Calculated properties

We ran r²SCAN on AgPbBiFe2S6 in Imm2 and found that its density is 5.50 g/cm³, its energy above competing phases is 58 meV/atom and its cohesive energy is 3.63 eV/atom.
When cubic ErRhTe in F$\bar{4}$3m, #216 is calculated with GGA-PBE, the density is 9.66 g/cm³, the energy above competing phases is -69 meV/atom and the states at Fermi level is 0.01 per eV per atom.
When trigonal LiCeTl$_{4}$ in P$\bar{3}$m1, #164 is calculated with GGA-PBE, the density is 9.66 g/cm³, the energy above competing phases is 143 meV/atom, the cohesive energy is 2.43 eV/atom and the states at Fermi level is 2.21 per eV per atom.
When orthorhombic TlYbCl$_{3}$ in Pnma, #62 is calculated with r2SCAN+rVV10, the density is 5.68 g/cm³ and the cohesive energy is 3.82 eV/atom.
When tetragonal AuGaO$_{2}$ in I4$_{1}$/a, #88 is calculated with r2SCAN+rVV10, the density is 9.02 g/cm³, the energy above competing phases is 320 meV/atom and the cohesive energy is 4.19 eV/atom.
We ran GGA-PBE on Rb2HgTe2 in Ibam and found that its density is 4.76 g/cm³ and its cohesive energy is 2.08 eV/atom.
When monoclinic HSBr in P2$_{1}$, #4 is calculated with r2SCAN+D4, the density is 3.04 g/cm³ and the energy above competing phases is 122 meV/atom.
When beta-Mg2P2O7 in C2/m is calculated with r²SCAN, the density is 3.15 g/cm³, the energy above competing phases is -20 meV/atom and the cohesive energy is 5.50 eV/atom. Experimentally, Mg2P2O7 (monoclinic, P21/c) has a density of 3.058 g/cm³.
We ran r²SCAN on rhombohedral BeCm$_{2}$TiO$_{6}$ in R$\bar{3}$, #148 and found that its density is 10.08 g/cm³ and its cohesive energy is 6.58 eV/atom.
We ran r²SCAN on monoclinic Rb$_{2}$Cd$_{2}$O$_{3}$ in P2$_{1}$/c, #14 and found that its density is 5.42 g/cm³, its energy above competing phases is -7 meV/atom and its cohesive energy is 2.99 eV/atom.
We ran r²SCAN on cubic Pb$_{2}$ZnTeO$_{6}$ in Fm$\bar{3}$m, #225 and found that its density is 9.11 g/cm³ and its cohesive energy is 3.93 eV/atom.
We ran r2SCAN+U on triclinic CuTiF$_{6}$ in P$\bar{1}$, #2 and found that its density is 3.70 g/cm³ and its energy above competing phases is -25 meV/atom.
When tetragonal LiCu$_{2}$AsSe$_{4}$ in I$\bar{4}$, #82 is calculated with r2SCAN+rVV10, the density is 5.05 g/cm³, the energy above competing phases is 30 meV/atom and the cohesive energy is 3.35 eV/atom.
When monoclinic BaBeTe$_{2}$ in C2/c, #15 is calculated with r²SCAN, the density is 5.21 g/cm³, the energy above competing phases is 125 meV/atom and the cohesive energy is 3.76 eV/atom.
When rhombohedral NaRu(PO$_{4}$)$_{2}$ in R$\bar{3}$, #148 is calculated with r²SCAN, the density is 3.43 g/cm³ and the cohesive energy is 4.99 eV/atom.
When orthorhombic RbAgO$_{2}$ in Cmcm, #63 is calculated with r²SCAN, the density is 4.41 g/cm³, the energy above competing phases is -38 meV/atom and the cohesive energy is 3.08 eV/atom.
When monoclinic LuBiSe$_{3}$ in P2$_{1}$/m, #11 is calculated with r2SCAN+rVV10, the density is 7.24 g/cm³, the energy above competing phases is 32 meV/atom and the cohesive energy is 4.26 eV/atom.
We ran r²SCAN on rock-salt InSb and found that its density is 6.96 g/cm³, its energy above competing phases is 196 meV/atom, its cohesive energy is 2.52 eV/atom and its states at Fermi level is 0.61 per eV per atom. As measured, InSb (F-43m) has a density of 5.775 g/cm³ (298 K). As measured, InSb (zincblende, F-43m) has a cohesive energy of 2.8 eV per atom.
When tetragonal Mn$_{2}$TlSbTe in P4/nmm, #129 is calculated with r²SCAN, the density is 6.36 g/cm³, the energy above competing phases is 22 meV/atom, the cohesive energy is 3.00 eV/atom and the states at Fermi level is 0.20 per eV per atom.
When triclinic TiGeSe$_{3}$ in P$\bar{1}$, #2 is calculated with r2SCAN+rVV10, the density is 5.15 g/cm³ and the cohesive energy is 4.22 eV/atom.
When CsRuTeO6 in Imma is calculated with r2SCAN+rVV10, the density is 5.83 g/cm³, the energy above competing phases is -22 meV/atom and the cohesive energy is 4.39 eV/atom.
When tetragonal ThRhGe$_{3}$ in I4mm, #107 is calculated with r²SCAN, the density is 9.46 g/cm³, the energy above competing phases is 26 meV/atom, the cohesive energy is 5.29 eV/atom and the states at Fermi level is 0.29 per eV per atom.
When monoclinic GaP$_{3}$O$_{9}$ in Cc, #9 is calculated with r²SCAN, the density is 3.26 g/cm³, the energy above competing phases is 8 meV/atom and the cohesive energy is 5.25 eV/atom.
When angelellite (Fe$_{4}$O$_{3}$(AsO$_{4}$)$_{2}$) is calculated with r2SCAN+U, the density is 4.74 g/cm³ and the energy above competing phases is 37 meV/atom. Experiment gives it a density of 4.862 g/cm³ (angelellite, X-ray density from cell).